When ordered In₀.₅Al₀.₅Sb in P3m1, No. 156 (uniaxial [112̄0] strain of +2%) is calculated with HSE06 hybrid DFT, the calculated VBM–CBM gap is 0.79 eV.
When Pb2Bi in P6/mmm is calculated with LAK, the calculated VBM–CBM gap is 0.00 eV.